Calculated properties

crystal, symmetry, system, functional, result
Sc5Ge3, P6_3/mcm, (10-12) face, r²SCAN, vacuum work function 3.72 eV
Li3Hf9Ni3Pd5PtAl3Sn6, Cm, -, r²SCAN, net magnetic moment μ 0.00 μB/atom
Sn7Ge15IrO44(PO4), P1, -, r²SCANh, bandgap calculated with spin–orbit coupling (SOC) 1.75 eV; D_calc 5.18 g/cm³; E_hull (compound itself excluded from the hull) 88 meV/atom
Ta4Ni48Ge12C, P4mm, NM calculation, r²SCAN, D_calc 10.05 g/cm³; crystal binding energy relative to isolated atoms 4.99 eV per atom; electronic density of states at the Fermi level N(EF) 0.57 per eV per atom